| compound | case | method | pre-recoil H–N bond distance between the kicked species and the surface [angstrom] | net atomic charge from Bader analysis of the H atom about to be kicked [e] | average QTAIM charge of the N atoms directly bonded to it before the impulse [e] |
|---|---|---|---|---|---|
| β-Si₃N₄(0001) with 6.0 F per nm² alongside 6.0 NH per nm² | recoil ejection of H from the surface, kick 25° from the outward normal at a random open azimuth to the H atom, which has 1 H-N bond to the surface and lies 0.45 Å below the highest atom, 1.50 nm² cell at 0 K | r2SCAN | 1.02 | 0.48 | -1.99 |